Compound & Functional & Remark & Valence offset (film less substrate) [eV] & Conduction offset (film less substrate) [eV] \\
\hline
F-43m ScAuSn(110) on F-43m AlP(110) & r²SCAN+rVV10 with HSE06 band edges & - & 1.47 & -0.642 \\
cubic BN (100)/tetragonal Cu$_2$CdGeSe$_4$ (001) interface & r²SCAN+rVV10 with HSE06 band edges & - & -0.986 & 3.98 \\
F-43m AlAs(110) on Fm-3m BaO(100) & r²SCAN+rVV10 with HSE06 band edges & - & 1.59 & 0.339 \\
rhombohedral BaTiO$_3$ (11$\bar{2}$0)/cubic ZnGa$_2$O$_4$ (110) interface & r²SCAN+rVV10 with HSE06 band edges & - & 0.392 & -0.361 \\
P2/c ScTaO4(010) on P42/mnm MnF2(100) & r²SCAN+rVV10 with HSE06 band edges & - & -1.44 & -0.463 \\
half-Heusler YNiSb (110)/cubic ErAuSn (110) interface & r²SCAN+rVV10 with HSE06 band edges & 4f levels left out & -0.590 & -0.216 \\
cubic CdTe (100)/orthorhombic BaTiO$_3$ (100) interface, coincidence cell 2 & r²SCAN+rVV10 with HSE06 band edges & - & 1.25 & -0.975 \\
P63mc CdSe(10-10) on F-43m CdTe(110) & r²SCAN+rVV10 with HSE06 band edges & - & -0.442 & -0.276 \\
cubic CaS (100)/tetragonal ThOS (001) interface & r²SCAN+rVV10 with HSE06 band edges & - & 0.131 & 1.68 \\
tetragonal NaMgAs (001)/hexagonal WSe$_2$ (0001) interface & r²SCAN+rVV10 with HSE06 band edges & - & 1.01 & 1.35 \\
cubic RbAu (110)/cubic Si (111) interface & r²SCAN+rVV10 with HSE06 band edges & - & 0.236 & -0.699 \\
rock-salt KF (100)/α-B$_6$O (01$\bar{1}$2) interface & r²SCAN+rVV10 with HSE06 band edges & - & -4.96 & 0.634 \\
trigonal La$_2$O$_3$ (0001)/tetragonal ZnCN$_2$ (110) interface & r²SCAN+rVV10 with HSE06 band edges & - & -0.0294 & 0.325 \\
orthorhombic SrH$_2$ (011)/orthorhombic LaAsTe (101) interface & r²SCAN+rVV10 with HSE06 band edges & - & -1.80 & 1.95 \\
Pnnm PtO2(010) on Pnma YCrO3(100), fit 3 & r²SCAN+rVV10 with HSE06 band edges & - & 0.728 & -1.59 \\
cubic SrF$_2$ (111)/hexagonal SrIn$_2$P$_2$ (0001) interface & r²SCAN+rVV10 with HSE06 band edges & - & -5.18 & 2.89 \\
cubic NaCl (100)/hexagonal CuAlO$_2$ (10$\bar{1}$0) interface & r²SCAN+rVV10 with HSE06 band edges & - & -2.04 & 1.15 \\
F-43m ZnTe(110) on F-43m AlAs(100) & r²SCAN+rVV10 with HSE06 band edges & - & 0.117 & 0.171 \\
cubic ZrOS (110)/tetragonal CuInSe$_2$ (110) interface & r²SCAN+rVV10 with HSE06 band edges & - & -1.71 & 1.03 \\
orthorhombic Ag$_2$SiO$_3$ (001)/cubic RbCl (100) interface & r²SCAN+rVV10 with HSE06 band edges & - & 1.43 & -2.85 \\
tetragonal Ba$_4$As$_2$O (001)/cubic MgS (100) interface & r²SCAN+rVV10 with HSE06 band edges & - & 0.638 & -2.06 \\
cubic YN (100)/cubic PrN (100) interface & r²SCAN+rVV10 with HSE06 band edges & 4f levels left out & 0.403 & 1.05 \\
palmierite-type Ba$_3$P$_2$O$_8$ (0001)/hexagonal WS$_2$ (0001) interface & r²SCAN+rVV10 with HSE06 band edges & - & -0.248 & 5.31 \\
rhombohedral CuGaO$_2$ (01$\bar{1}$2)/defect chalcopyrite ZnIn$_2$Te$_4$ (100) interface & r²SCAN+rVV10 with HSE06 band edges & - & 0.309 & 1.30 \\